Computed values

compound & functional & ΔZPE of adsorption [eV] & q$_{Bader}$(ads) [e] & ΔΦ$_{ads}$ at an area of 1.59 nm² per adsorbate [eV] & highest harmonic wavenumber of the adsorbate [cm^-1] \\
\hline
Ru(0001) with adsorbed Ru(PF$_{3}$)$_{5}$ & rev-vdW-DF2 & 0.01 & -0.12 & -0.19 & 904 \\